DFT results

compound; functional; interface energy per unit area [J/m2]
AuGa2/Ge (111) interface; r2SCAN meta-GGA; 0.36